DFT results

tetragonal yttrium tetraboride (P4/mbm), Al_B (site 1 of 3), 1 in 32; r²SCAN+SOC; density of states within about 0.4 eV of the Fermi level 0.122 states/eV per atom